DFT results

Crystal, Space group, System, Method, Remark, Result
H at an O vacancy site in amorphous In Ge oxide with In and Ge in the atomic ratio 5:1, -, mean over sites, HSE06 (relaxed in HSE06), "a learned potential made the glass; not checked against measurements; the RPA puts such levels lower in energy; some of its traps are shallow in r2SCAN, and may ionise in a larger cell", "transition level ε(1-/1+) measured down from the CBM -0.84 eV; (+1/-1) charge transition level below the conduction band minimum, after any downhill hop in each charge state -1.08 eV"
Li/Hf co-doped rocksalt AlN with 12.5% Li and 25% Hf on the cation sites, -, "stress-free, one quasi-random Al30Hf12Li6N48 cell", PBEsol, the same calculation in r2SCAN+rVV10 missed its lab check, relative energy (wurtzite phase = 0) 4.5 meV per formula unit
cubic SrTiO₃ (Pm-3m) doped with Ta on 6.25% of the Ti sites (1.0×10²¹ cm⁻³), -, "periodic array of neutral dopants, at the undoped r2SCAN lattice, no spin-orbit coupling", HSE06 on r²SCAN geometries, not checked against measurements; forms that distort the whole host were lower, Fermi energy measured from the bottom of the conduction band 0.182 eV
ordered Hf₀.₅Zr₀.₅O₂, "Pc, monoclinic", "pair made of substitutional Y on the Zr site and H at an interstitial site, net spin 1 μB at charge -1 and 0 μB at charge -2, in a metastable form at charge -1", HSE06, one charge is never the lowest (negative U), transition level ε(2-/1-) measured from the VBM 2.41 eV; transition level ε(2-/1-) measured down from the CBM 3.21 eV
Pca2₁ Hf₀.₅Zr₀.₅O₂, -, "(011) film at -3% biaxial strain, one quasi-random Hf16Zr16O64 cell, uniform polarization reversal through the tetragonal structure", LDA, not checked against measurements, "ferroelectric switching barrier 45.6 meV per formula unit; ferroelectric polarization Ps along c, half of the total reversal 2P_s 61.4 μC/cm²"
SiHCl₃* → SiHCl₂* + Cl* on the Si-terminated NbSi₂(10-12) surface with 3.9 CH₃O/nm² preadsorbed, -, 1.53 nm² cell, optB88-vdW//rev-vdW-DF2, "the same calculation in rev-vdW-DF2 missed its lab check on clean surfaces' barriers; it may split as it lands; the path may rise further; only an estimate, as no saddle converged", transition-state energy relative to the adsorbed reactant 0.42 eV
tetragonal HfO₂ (P42/nmc) whose cation sites are 6.25% Al and 6.25% Gd and whose O sites are 3.12% vacant for charge compensation, -, "stress-free, one quasi-random Hf28Al2Gd2O62 cell", r²SCAN+rVV10, "not checked against measurements; the tetragonal cell is distorted, and is tetragonal only on average", one third of the trace of the optical dielectric tensor 4.57
SiCl2F2 adsorbed on Ni/Si-terminated NiSi(010) (axes b < a < c), -, -, detailed balance with unit sticking on rev-vdW-DF2, this method missed its lab check on binding energies, lg(k_des/s⁻¹) at T = 200 °C 13.2; lg(k_des/s⁻¹) at T = 300 °C 13.6; lg(k_des/s⁻¹) at T = 400 °C 13.9
zinc-blende SiGe, F-43m, "Ta on Si's site, an ordered alloy, charge 0, spin 1/2, about D2d symmetry, nucleus: Ta with 4 Ge at 2.53 Å, part of the defect and with the most spin", PBEsol on HSE06 geometries, "transition-metal guests' couplings missed their lab check; the orbital term is left out, and may be large; the isotropic part lacks core polarization", A_dip(¹⁸¹Ta) (A∥ = A_iso + 2A_dip) -40.9 MHz
a-InGaZnO (In:Ga:Zn = 5:1:6), -, "Zn atom (bonded to 4 O and 1 H; to 4 O without the defect; 1.72 Å from the defect) at interstitial H (charge -1; as H on metal; nearest metals Zn at 1.6 Å, Zn at 1.7 Å, In at 3.1 Å, In at 3.4 Å and Zn at 3.4 Å)", HSE06 on r²SCAN geometries, such values missed their lab check; a learned potential made the glass; usually not the lowest form at this charge; includes a lasting rearrangement of the glass, electric quadrupole interaction constant C_Q(⁶⁷Zn) -13.5 MHz
amorphous In-Zn oxide (In:Zn = 1:1), -, "O atom (bonded to 2 In and 2 Zn at 2.00 to 2.16 Å), defect-free, quenched sample 5", LAK on r²SCAN geometries, such values missed their lab check; a learned potential made the glass, ¹⁷O QCC (C_Q) 2.78 MHz
"initially bare Ir(111), after adsorbing 23.6 O per nm²", -, 0.76 nm² cell, r²SCAN+rVV10, "a rebuilt layer, which a real surface needn't reach; from a provisional projection; r2SCAN+rVV10's magnetism here may be an artefact", mean O-Ir ICOHP for added O bonded to 2 Ir -5.60 eV; ICOBI-derived mean bond order of O–Ir bonds formed by added O having 2 Ir in the first coordination shell 0.69